Relaxed structures from a DFT study of these cases:
- a 2-atom Nb cluster on monolayer 1T-PtSe2
- a single Nb adatom on monolayer 1T-PtSe2
- a 3-atom Nb cluster on monolayer 1T-PtSe2
- a 4-atom Nb cluster on monolayer 1T-PtSe2
- a 5-atom Nb cluster on monolayer 1T-PtSe2
- a 6-atom Nb cluster on monolayer 1T-PtSe2

They can include metastable forms and reference structures, such as a clean host or a free molecule. Learned potentials proposed many of the starting structures, and made any amorphous part.

A slab (Nb6Pt16Se32, net moment 0.8 μB), relaxed in PBEsol:
54
Lattice="14.8016 0 0 7.4008 12.8186 0 0 0 21.2933" pbc="T T F"
Se 11.055 2.321 1.934
Se 12.874 5.295 1.888
Se 7.537 8.413 1.935
Se 11.023 8.501 1.888
Se 14.736 8.508 1.868
Se 3.76 2.17 2.046
Se 14.834 2.166 1.994
Se 9.216 5.321 2.015
Se 16.701 5.372 2.016
Se 9.293 11.764 1.994
Se 13.003 11.778 2.017
Se 7.445 2.133 2.147
Se 5.57 5.381 2.147
Se 18.545 8.606 2.146
Se 20.338 11.742 2.132
Se 16.725 11.758 2.146
Pt 11.079 6.396 3.246
Pt 14.747 6.387 3.19
Pt 12.905 9.578 3.19
Pt 0.064 0.037 3.316
Pt 3.738 0.01 3.309
Pt 1.878 3.233 3.307
Pt 12.956 3.251 3.273
Pt 16.522 9.539 3.266
Pt 9.293 9.594 3.273
Pt 11.158 0.087 3.352
Pt 5.578 3.22 3.405
Pt 9.268 3.244 3.4
Pt 7.444 6.405 3.401
Pt 18.508 6.444 3.405
Pt 5.655 9.62 3.352
Pt 14.835 12.806 3.406
Se 12.931 7.466 4.499
Se 1.908 1.102 4.604
Se 13.053 1.153 4.62
Se 11.149 4.313 4.616
Se 14.804 4.313 4.56
Se 9.31 7.498 4.616
Se 7.525 10.727 4.62
Se 11.137 10.663 4.56
Se 5.562 1.054 4.657
Se 3.693 4.29 4.656
Se 7.422 4.285 4.733
Se 16.532 7.402 4.711
Se 14.677 10.616 4.712
Se 9.316 0.998 4.804
Se 5.521 7.569 4.804
Se 17.836 10.297 5.157
Nb 20.175 10.165 6.009
Nb 18.888 12.39 6.009
Nb 16.085 9.286 6.659
Nb 18.433 8.341 6.85
Nb 16.436 11.791 6.848
Nb 18.181 10.498 8.034

A slab (Nb6Pt16Se32, net moment 0.9 μB), relaxed in rev-vdW-DF2:
54
Lattice="14.8747 0 0 7.4374 12.8819 0 0 0 21.3984" pbc="T T F"
Se 11.114 2.331 1.907
Se 12.945 5.322 1.865
Se 7.575 8.459 1.907
Se 11.082 8.55 1.865
Se 14.813 8.552 1.861
Se 3.771 2.178 2.033
Se 14.909 2.173 1.981
Se 9.263 5.348 1.976
Se 16.779 5.397 2.002
Se 9.336 11.825 1.981
Se 13.064 11.832 2.002
Se 7.479 2.144 2.118
Se 5.596 5.405 2.118
Se 18.639 8.652 2.149
Se 16.812 11.816 2.149
Se 20.438 11.8 2.142
Pt 11.133 6.428 3.247
Pt 14.82 6.419 3.212
Pt 12.969 9.625 3.213
Pt 0.067 0.038 3.342
Pt 3.757 0.008 3.328
Pt 1.885 3.249 3.33
Pt 13.019 3.27 3.279
Pt 9.341 9.639 3.28
Pt 16.602 9.585 3.295
Pt 11.215 0.085 3.393
Pt 5.604 3.236 3.41
Pt 9.313 3.263 3.394
Pt 7.482 6.434 3.394
Pt 18.6 6.471 3.418
Pt 5.681 9.67 3.394
Pt 14.904 12.873 3.418
Se 12.986 7.497 4.544
Se 11.199 4.334 4.647
Se 14.871 4.333 4.611
Se 9.353 7.531 4.648
Se 11.188 10.713 4.611
Se 1.92 1.108 4.657
Se 5.588 1.063 4.703
Se 13.125 1.177 4.684
Se 3.715 4.308 4.703
Se 7.582 10.778 4.684
Se 7.46 4.307 4.764
Se 16.613 7.435 4.769
Se 14.746 10.67 4.77
Se 9.351 1.019 4.85
Se 5.557 7.589 4.85
Se 17.914 10.342 5.22
Nb 20.278 10.216 6.066
Nb 18.985 12.454 6.066
Nb 16.174 9.337 6.774
Nb 18.536 8.385 6.944
Nb 16.526 11.857 6.942
Nb 18.306 10.569 8.131
